Calculated properties

Cd4ZnHgSSe5 (P1) | PET-OMat-S+D3(BJ) (machine-learned potential) | transverse speed of sound in a polycrystal: 1.626 km/s | elastic Debye temperature: 181.5 K
Al6PAs2Sb3 (Pm) | PET-OMat-S (machine-learned potential) | transverse speed of sound in a polycrystal: 3.027 km/s | elastic Debye temperature: 337.2 K
ordered Hf0.75Zr0.125Ti0.125N (Fm-3m) | PET-OMat-S (machine-learned potential) | transverse speed of sound in a polycrystal: 3.391 km/s | elastic Debye temperature: 498.0 K
SnGeSi4 (Imm2) | PBEsol | transverse speed of sound in a polycrystal: 3.663 km/s | elastic Debye temperature: 427.6 K
ordered Ta0.5Nb0.5PO5 (P4mm) | WC | transverse speed of sound in a polycrystal: 3.764 km/s | elastic Debye temperature: 547.7 K
Na3InCo2O6 (C2/m) | PET-OMat-S (machine-learned potential) | transverse speed of sound in a polycrystal: 3.605 km/s | elastic Debye temperature: 539.1 K
GeCSi4 (C2221) | PET-OMAD-S (machine-learned potential) | transverse speed of sound in a polycrystal: 4.636 km/s | elastic Debye temperature: 603.5 K
Al2In2BP5 (Cm) | SevenNet-0 (machine-learned potential) | transverse speed of sound in a polycrystal: 2.854 km/s | elastic Debye temperature: 348.4 K
ordered CdAs0.5P1.5 (C2) | PET-OMat-S+D3(BJ) (machine-learned potential) | transverse speed of sound in a polycrystal: 2.130 km/s | elastic Debye temperature: 250.3 K
Cd3Hg3Se2STe3 (Cm) | Stillinger-Weber (force field) | transverse speed of sound in a polycrystal: 1.703 km/s | elastic Debye temperature: 182.1 K
ordered Al0.25Ga0.75Sb (P-43m) | r2SCAN | transverse speed of sound in a polycrystal: 2.572 km/s | elastic Debye temperature: 276.8 K
ordered Ta2.5Nb1.5CN (Pm) | PET-OMat-S (machine-learned potential) | transverse speed of sound in a polycrystal: 2.849 km/s | elastic Debye temperature: 394.8 K
CoNi2Si3Ge3 (Imm2) | MACE-MPA-0 (machine-learned potential) | transverse speed of sound in a polycrystal: 2.669 km/s | elastic Debye temperature: 367.0 K
Al6SbAs4P (Cm) | r2SCAN | transverse speed of sound in a polycrystal: 3.420 km/s | elastic Debye temperature: 395.3 K
ordered CdTe0.5Se0.25S0.25 (P-42m) | Stillinger-Weber (force field) | transverse speed of sound in a polycrystal: 2.120 km/s | elastic Debye temperature: 226.4 K
ordered CdTe0.75Se0.25 (P-43m) | optB88-vdW | transverse speed of sound in a polycrystal: 1.525 km/s | elastic Debye temperature: 156.4 K